Computed values

| Crystal | Space group | System | Theory | Remark | Result |
|---|---|---|---|---|---|
| Ti5Si3 | P63/mcm | Ar migration by the interstitial mechanism | RPBE on rescaled r²SCAN geometries | not checked against measurements | migration barrier for diffusion along [001] (without zero-point energy) 1.88 eV; migration barrier for diffusion along [001] (with zero-point energy from r2SCAN) 1.88 eV |
| AlF adsorbed on Al-terminated Ni2Al3(10-11) | - | - | detailed balance with unit sticking on optB88-vdW//rev-vdW-DF2 | the same calculation in rev-vdW-DF2 missed its lab check on binding energies | log10 of the desorption rate constant in s⁻¹ (200 °C) -4.8; log10 of the desorption rate constant in s⁻¹ (300 °C) -1.2; log10 of the desorption rate constant in s⁻¹ (400 °C) 1.2 |